Simulation summary

compound; symmetry; theory; E_f [eV per atom]
Y3LuO6; Cm, monoclinic; MACE-MPA-0 (machine-learned potential); -3.67